[r2SCAN meta-GGA] amorphous Ga-Zn-O with Ga:Zn = 1:5, O atom (bonded to 4 Zn; 3.38 Å from the defect) at interstitial H (charge -1; as a hydroxyl; nearest metals Zn at 2.4 Å, Zn at 2.4 Å, Zn at 2.6 Å, Zn at 2.6 Å and Zn at 2.7 Å) (remark: such values missed their lab check; a learned potential made the glass; metals trap two of the electrons, and in HSE06 such forms are almost never as stable as charge +1; includes a lasting rearrangement of the glass): ¹⁷O quadrupolar coupling constant C_Q = -0.87 MHz, quadrupolar asymmetry parameter ηQ = 0.50
[r2SCAN meta-GGA] a-InGaZnO4 (cooling rate 270 K/ps), Zn atom (bonded to 5 O at 1.89 to 2.20 Å), quenched, defect-free, sample ID 7 (remark: such values missed their lab check; a learned potential made the glass): C_Q(⁶⁷Zn) = -6.5 MHz, quadrupolar asymmetry parameter ηQ = 0.48
[r2SCAN+rVV10] single NbOCl2 sheet adopting the NbOI2 crystal structure, at +2% strain along the metal-oxygen chain axis with the other axis held, uniform polarization reversal at fixed lattice (remark: not checked against measurements): switching barrier = 82.75 meV per 8-atom cell
[B2GP-PLYP-D3(BJ)//ωB97X-D3(BJ)] the gas-phase dissociative electron attachment e⁻ + AlCl2(OEt) → AlCl(OEt)⁻ + Cl (remark: not checked against measurements): minimum energy thermochemically required for the reaction at 0 K = 3.11 eV
[PBE0-D3(BJ)//ωB97X-D3(BJ)] gas-phase dissociation InH(OtBu) → InH + OtBu (remark: not checked against measurements): energy required to break the bond at T = 0 K = 1.87 eV
[optB88-vdW//rev-vdW-DF2] SiH2I2(a) → SiH2I(a) + I(a) on the Si-terminated (111) face of TiSi2, Strukturbericht C54 (remark: not checked against measurements; a pose with a barely broken bond is lower): reaction energy relative to isolated adsorbed species, without coadsorbate interactions = -0.87 eV
[ωB97M-V//r2SCAN+rVV10] Si(100)-(2×1), with one OH and one H on each dimer, and every OH on the same side of the row, inhibitor layer of (dimethylamino)trimethylsilane (bound by SiMe3(NMe2) + H* → SiC3H9* + C2H7N), 1.18 nm² cell (remark: r2SCAN+rVV10 missed its lab check on layers' densities and losses): ΔE per molecule added, θ = 0 → 0.8 nm⁻² = -0.99 eV, ΔE per molecule added, θ = 0.8 → 1.7 nm⁻² = -1.07 eV, ΔE per molecule added, θ = 1.7 → 2.5 nm⁻² = -0.91 eV, ΔE per molecule added, θ = 2.5 → 3.4 nm⁻² = -1.00 eV
[HSE06 hybrid DFT] Au5Sn [R32], r2SCAN structure: ⟨vF⟩ = 12.3 ×10⁵ m/s